Computed values

Mn<sub>2</sub>Fe<sub>3</sub>Ni<sub>7</sub> [F222, No. 22] was studied in PBEsol, where its bulk elastic modulus equals 179 GPa.

Va<sub>Al</sub><sup>0</sup> (next to 8 Ru) in Ru<sub>7</sub>CoAl<sub>8</sub> [Cmmm, No. 65] (32-atom cell) was studied in HSE06, where its N(E) within ~0.4 eV of E<sub>F</sub> equals 0.599 states/eV per atom.

Within PBEsol, a Cd<sub>5</sub>ZnTe<sub>6</sub>(10-10) slab [P31m, No. 157] (20.4 Å film) is found to have an E<sub>vac</sub> − E<sub>VBM</sub> of 5.2 eV.

a CrWCN(11-20) slab [P3m1, No. 156] (5.6 Å film) was studied in PBEsol, where its N(E) within ~0.2 eV of E<sub>F</sub> equals 0.555 states/eV per atom.

Va<sub>P</sub><sup>0</sup> (site 6 of 8) in ordered In<sub>0.125</sub>Ga<sub>0.25</sub>Al<sub>0.625</sub>P [Pm, No. 6] (32-atom cell, from the pure elements) was studied in WC (remark: doubtful: it includes the strain energy of another functional's geometry), where its formation enthalpy equals 4.1 eV.

Within r2SCAN, Va<sub>Hf</sub><sup>0</sup> (11-fold site) in Hf<sub>6</sub>BGe<sub>2</sub> [P31m, No. 157] (27-atom cell) is found to have a mean outward relaxation of the nearest neighbours around the defect of -0.033 angstrom and a largest atomic shift in the host crystal of 0.129 angstrom.

Within BEEF-vdW, an AuCu3-type YbSn<sub>3</sub>(111) slab (8.0 Å film) (remark: doubtful: it includes the strain energy of another functional's geometry) is found to have a surface energy per unit area of 0.5 J m-2.

O<sub>N</sub> (next to 1 B) in La<sub>2</sub>YNi<sub>2</sub>B<sub>2</sub>N<sub>3</sub> [I4/mmm, No. 139] (1 in 15) was studied in r2SCAN, where its substitution energy E<sub>sub</sub> equals -2.4 eV.

Te substituting for Se in YScSe2 [R-3m] (1 in 14) was studied in LDA, where its N(E) within ~0.4 eV of E<sub>F</sub> equals 0.571 states/eV per atom.

Rb<sub>3</sub>PtH<sub>5</sub> [P4/mbm, No. 127] was studied in r2SCAN, where its cell length a equals 7.729 angstrom and its cell parameter along the c axis equals 5.958 angstrom.

Within r2SCAN, Va<sub>Zn</sub><sup>0</sup> in AgCu<sub>3</sub>Zn<sub>4</sub> [P4/mmm, No. 123] (32-atom cell) is found to have a mean outward relaxation of the nearest neighbours around the defect of -0.032 angstrom and a largest atomic shift in the host crystal of 0.123 angstrom.

Va<sub>Co</sub><sup>0</sup> in VMnFeCo [F-43m, No. 216] (32-atom cell) was studied in PBEsol (remark: doubtful), where its N(E) within ~0.4 eV of E<sub>F</sub> equals 0.726 states/eV per atom, its spin polarization near the Fermi level equals -18.80 %, its total spin magnetic moment of the cell equals 36.33 μ_B and its largest atomic spin magnetic moment equals 2.249 μ_B.